First-principles data

PBEsol gives Ca2OF2 in Cmmm, #65 a mean atomic volume of 14.4 Å³ per atom.